Simulation summary

Task: estimate the HSE06 result for Ag2Cu3Ge [R-3m] (remark: doubtful: it includes the strain energy of another functional's geometry).
Answer: formation enthalpy -0.01 eV per atom

Task: estimate the PET-OMAD-S (machine-learned potential) result for Ti4AuSnC2 [P-6m2].
Answer: elastic modulus C44 57.92 GPa, isotropic Poisson ratio (VRH) 0.296, longitudinal acoustic velocity (polycrystalline average) 5.498 km s⁻¹, polycrystalline shear wave velocity 2.961 km s⁻¹ and Debye temperature (elastic) 408.3 K

Q: What does PET-MAD-S 1.6 (machine-learned potential) give for Nb2WMo [P4mm]?
A: The elastic modulus C44 is 50.99 GPa, the isotropic Poisson ratio (VRH) is 0.330, the longitudinal acoustic velocity (polycrystalline average) is 4.527 km s⁻¹, the polycrystalline shear wave velocity is 2.281 km s⁻¹ and the Debye temperature (elastic) is 296.4 K.

Task: estimate the HISS result for Ti2CuIn [P4/mmm] (on the lattice of Ti2PdIn) (remark: doubtful).
Answer: net magnetic moment μ 0.57 μ_B/atom

Task: estimate the r2SCAN result for NaAgPo [P4/nmm] (remark: doubtful: the gap is so narrow that the bands may be crossed or inverted).
Answer: computed minimum direct band gap 0.099 eV

Q: What does PBEsol give for Sc2AlN3 [Immm]?
A: The Voigt–Reuss–Hill shear modulus is 159.3 GPa, the aggregate Young's modulus Y (VRH) is 385.7 GPa, the isotropic Poisson ratio (VRH) is 0.210, the longitudinal acoustic velocity (polycrystalline average) is 10.10 km s⁻¹ and the polycrystalline shear wave velocity is 6.115 km s⁻¹.

Q: What does HSE06 give for BeZnTe2 [Pmn2_1] (remark: doubtful: it includes the strain energy of another functional's geometry)?
A: The relative energy E_rel (reference: P-4m2 structure) is -6.94 meV per atom.

Q: What does HISS+SOC give for SrCaPt2Mg [Imm2] (on the lattice of SrCaPt2Ga)?
A: The average DOS within approximately ±0.2 eV of the Fermi level is 0.329 states/eV per atom.